formula; symmetry; theory; result
Mg3Rh5Si2; P4/mbm; r2SCAN; formation energy -0.73 eV atom⁻¹
Ga2Al2Sn; I4/mmm; r2SCAN; "4s-projected electron count per Ga site in the occupied bands 1.1; Ga 4s-band center vs. E_F (occupied states) -6.79 eV; 4p-projected electron count per Ga site in the occupied bands 2.3; Ga 4p-band center vs. E_F (occupied states) -3.83 eV; 3p-projected electron count per Al site in the occupied bands 1.9; Al 3p-band center vs. E_F (occupied states) -4.46 eV"
tetragonal Ba2CuUO6 (barium copper uranium oxide); I4/m, #87; r2SCAN+U; mean Cu spin magnetic moment including the spin polarization it induces 1 μ_B
orthorhombic La-Mg-Ag compound La6MgAg5; Immm, #71; r2SCAN; "absorption cross section per particle volume (C_abs/V) for a small sphere immersed in water, 400 to 700 nm 26 μm²/μm³; absorption cross section per particle volume (C_abs/V) for a small sphere immersed in water, 700 to 1350 nm 6.8 μm²/μm³"
PbCuF6; P-1; r2SCAN; "Pugh ratio (K/G) 1.18; speed of sound (longitudinal) 3.03 km/s; shear-wave speed c_s 1.91 km/s; Debye-averaged speed of sound 2.10 km/s; θ_D 261 K; theoretical minimum κ_L 0.66 W/m-K"
orthorhombic Fe-Pt compound FePt2; Cmcm, #63; r2SCAN; "saturation magnetization 1.06 T; spin polarization of the density of states at the Fermi level -50 %"
C6H17AsN2O5; P-1; r2SCAN+rVV10; "zz component of the As electric-field-gradient tensor in its principal axis system -8.05 ×10²¹ V/m²; asymmetry parameter of the electric field gradient at As 0.47; abs(C_Q) for As 60.5 MHz; highest nuclear quadrupole resonance frequency of arsenic 31.4 MHz"
hexagonal HoCuSi (holmium copper silicide); P63/mmc, #194; r2SCAN; formation energy -0.74 eV atom⁻¹